First-principles data

Compound	Symmetry	System	Functional	Remark	Workfunction [eV]	measured
MnP-type platinum monogermanide	-	(100)-oriented surface, 8.7 Å thick film	LDA	-	4.97	-
Sn2Si2Ge3C	Cm	(010) surface, 5.8 Å film	GGA-PBE	-	4.40	-
Ga$_{2}$Li$_{3}$	R$\bar{3}$m, rhombohedral	(0001)-oriented surface, 9.2 Å thick film	MS2	-	4.24	-
AuNiSn	-	(001) film, about 12 Å thick, with Pb for the outermost Sn	LDA	-	4.38	-
Fe$_{6}$Mn	C2/m, monoclinic	(001)-oriented surface, 14.4 Å thick film	GGA-PBEsol	doubtful	4.57	-
GaSbTe3	R3m	sheet, 1 layer	PBE+D3(BJ)	doubtful	4.55	-
CuCoTi$_{2}$	P2$_{1}$/m, monoclinic	(010)-oriented surface, 7.5 Å thick film	r²SCAN	-	3.66	-
NiPtRu$_{2}$	P4mm, tetragonal	(110)-oriented surface, 3.8 Å thick film	r²SCAN	-	5.17	-
VScGe$_{2}$	Pmn2$_{1}$, orthorhombic	(100)-oriented surface, 5.6 Å thick film	LDA	-	3.79	-
aluminium	-	(311)-oriented film, thickness ≈ 11 Å, Ti substituted for the outermost Al	GGA-PBEsol	-	3.66	-
elemental gallium	R$\bar{3}$m, rhombohedral	(0001)-oriented surface, 12.3 Å thick film	rev-vdW-DF2	-	4.52	Ga (phase not stated): work function 4.2 eV (polycrystal or average over low-index faces)
GeBi$_{2}$Te$_{4}$	-	neutral bismuth monovacancy (site 1 of 2) in a sheet, 28-atom simulation cell, biaxially strained in-plane by +1%	GGA-PBEsol	doubtful	5.37	-
Sn$_{2}$Ge$_{2}$S$_{4}$TeSe$_{3}$	-	2D sheet	GGA-PBEsol	doubtful	5.47	-
PtCoSi$_{2}$	-	(010)-oriented film, around 12 Å in thickness, indices relative to the ordered structure's axes	GGA-PBEsol	-	4.80	-
HfTa2NbO8	Imm2	(010) surface, 10.5 Å film	GGA-PBEsol	-	3.46	-
dizirconium silicide	I4/mcm, tetragonal	(100)-oriented surface, 6.6 Å thick film	GGA-PBE	-	2.75	-
Sn$_{2}$Ag$_{2}$Co	P$\bar{6}$m2, hexagonal	(11$\bar{2}$0)-oriented surface, 6.6 Å thick film	GGA-PBE	-	4.42	-
fluorite-type platinum dialuminide	Fm$\bar{3}$m, cubic	(110)-oriented surface, 12.5 Å thick film	GGA-PBEsol	-	4.62	-
AgCo	P4/nmm, tetragonal	(110)-oriented surface, 7.7 Å thick film	GGA-PBE	-	4.23	-
GaP	-	(0001) film, about 13 Å thick	GGA-PBEsol	-	4.40	-
elemental silver	R$\bar{3}$m, rhombohedral	(11$\bar{2}$0)-oriented surface, 7.2 Å thick film	r²SCAN	doubtful: the k-mesh, or the interpolation on it, may be too coarse	4.09	Ag (Fm-3m): work function 4.6 eV
NiPdSi$_{2}$	-	(010)-oriented film, around 11 Å in thickness, indices relative to the ordered structure's axes	GGA-PBE	-	4.69	-
NiFeB$_{2}$	Amm2, orthorhombic	(010)-oriented surface, 4.3 Å thick film	GGA-PBEsol	-	4.83	-
TiAu4	I4/m	(110) surface, 9.1 Å film	GGA-PBEsol	-	5.04	-